DFT results

We ran DFT-r2SCAN on grain-boundary diffusion of Mn along the (11-24)[1-100] symmetric tilt boundary of hcp Ru (remark: this method missed its lab check) and found that its substitutional manganese energy relative to the most stable manganese state there is 0.00 eV, its energy of the Mn_Ru–v_Ru pair above the most favourable Mn configuration there is 1.24 eV and its relative energy of the Mn interstitial or interstitialcy, referenced to the most stable Mn state there is 0.74 eV.